{"compound": "HfB2 in contact with GaP (110)", "method": "r2SCAN", "interfacial energy [J/m²]": 1.67}
{"compound": "InSb (110) (F-43m)/PbTe (110) (Fm-3m) heterojunction, lattice match 2", "method": "r2SCAN+rVV10 with HSE06 band edges", "valence band discontinuity ΔEv (positive if higher in InSb) [eV]": 0.396, "conduction band discontinuity ΔEc (positive if higher in InSb) [eV]": 0.0996}
{"compound": "junction between InAs and Al0.4375Ga0.5625P0.0625Sb0.9375, coherently strained to (001)-oriented InP", "method": "HSE06 + SOC", "conduction band discontinuity ΔEc (positive if higher in Al0.4375Ga0.5625P0.0625Sb0.9375) [eV]": 1.09, "valence band discontinuity ΔEv (positive if higher in InAs) [eV]": -0.473, "calculated bandgap of InAs [eV]": 0.319, "calculated bandgap of Al0.4375Ga0.5625P0.0625Sb0.9375 [eV]": 0.940}
{"compound": "ZrTe (10-10) (P-6m2)/NaCl (100) (Fm-3m), lattice match 2", "method": "r2SCAN+rVV10", "remark": "this method failed a lab check: work of separation", "work of separation (WoS) [J/m²]": 0.321}
{"compound": "Cmcm NaAlF4(010) on P42/mnm MgF2(100), fit 2", "method": "r2SCAN+rVV10", "work of separation (WoS) [J/m²]": 0.253, "shortest nearest-neighbour distance across the interface [angstrom]": 2.31, "potential step due to the interface dipole [eV]": -0.519}
{"compound": "junction between GeSn (12.5% Sn) and SiGe (68.75% Ge), coherently strained to (001)-oriented Ge", "method": "HSE06 + SOC", "valence band discontinuity ΔEv (positive if higher in Ge0.875Sn0.125) [eV]": 0.441, "calculated bandgap of Si0.3125Ge0.6875 [eV]": 0.753}
{"compound": "Fm-3m CsF(100) on R-3m Cs2O(10-14), fit 2", "method": "r2SCAN+rVV10", "work of separation (WoS) [J/m²]": 0.388, "shortest nearest-neighbour distance across the interface [angstrom]": 2.99, "potential step due to the interface dipole [eV]": 0.159}
{"compound": "VTc (110) (Pm-3m)/HfO2 (100) (P42/nmc)", "method": "r2SCAN+rVV10", "shortest nearest-neighbour distance across the interface [angstrom]": 2.02, "potential step due to the interface dipole [eV]": 2.54}
{"compound": "P63mc AlN(10-10) on I-4 InPS4(100)", "method": "r2SCAN+rVV10", "work of separation (WoS) [J/m²]": 0.866, "shortest nearest-neighbour distance across the interface [angstrom]": 1.73, "potential step due to the interface dipole [eV]": -1.30}
{"compound": "BaGeO3 (001) (P212121)/SnSe (100) (Pnma) heterojunction", "method": "r2SCAN+rVV10 with HSE06 band edges", "valence band discontinuity ΔEv (positive if higher in BaGeO3) [eV]": -3.27, "conduction band discontinuity ΔEc (positive if higher in BaGeO3) [eV]": 1.26}
{"compound": "As in Cu at 550 K", "method": "r2SCAN", "grain boundary segregation free energy [eV]": -0.622, "GB segregation energy at the energetically preferred site [eV]": -0.862, "solute-induced volume change ΔV per solute atom [Å^3]": 5.12}
{"compound": "SrGa4O7 (100) (C2/c)/ScPO4 (110) (I41/amd)", "method": "r2SCAN+rVV10", "work of separation (WoS) [J/m²]": 1.07, "shortest nearest-neighbour distance across the interface [angstrom]": 1.91, "potential step due to the interface dipole [eV]": -1.78}